First-principles data

| Formula | Space group | Theory | Result |
|---|---|---|---|
| LaNiO2 | P4/mmm | r²SCAN+U | average self-force constant of La 127 N/m; average self-force constant of Ni 180 N/m; average self-force constant of O 128 N/m |
| tetragonal Ta2Se | P4/nmm | r²SCAN+rVV10 | average self-force constant of Ta 216 N/m; average self-force constant of Se 132 N/m |
| orthorhombic MnMg3O4 | Pmmm | r²SCAN+U | average self-force constant of Mg 172 N/m; average self-force constant of Mn 171 N/m; average self-force constant of O 177 N/m |
| monoclinic Ru3Sr2O8 | C2/m | r²SCAN | average self-force constant of Sr 121 N/m; average self-force constant of Ru 468 N/m; average self-force constant of O 190 N/m |
| tetragonal VZrGe | I4/mmm | r²SCAN | average self-force constant of Zr 184 N/m; average self-force constant of V 157 N/m; average self-force constant of Ge 186 N/m |
| monoclinic MgCuLaS3 | P21/m | r²SCAN | average self-force constant of La 121 N/m; average self-force constant of Cu 69 N/m; average self-force constant of Mg 69 N/m; average self-force constant of S 104 N/m |
| monoclinic Ga4Yb | C2/m | r²SCAN | average self-force constant of Yb 39 N/m; average self-force constant of Ga 101 N/m |
| monoclinic GaCaBaF7 | P2/c | r²SCAN | average self-force constant of Ba 92 N/m; average self-force constant of Ca 144 N/m; average self-force constant of Ga 392 N/m; average self-force constant of F 113 N/m |
| triclinic In2ZnTe3S | P1 | r²SCAN+rVV10 | average self-force constant of Zn 85 N/m; average self-force constant of In 125 N/m; average self-force constant of Te 106 N/m; average self-force constant of S 115 N/m |
| tetragonal BeMgSi2As4 | I-4 | r²SCAN | average self-force constant of Mg 122 N/m; average self-force constant of Be 98 N/m; average self-force constant of Si 208 N/m; average self-force constant of As 175 N/m |
| orthorhombic Rh2Si | Pnma | r²SCAN | average self-force constant of Rh 197 N/m; average self-force constant of Si 159 N/m |
| HgSnS | P21/m | r²SCAN+rVV10 | average self-force constant of Hg 24 N/m; average self-force constant of Sn 84 N/m; average self-force constant of S 80 N/m |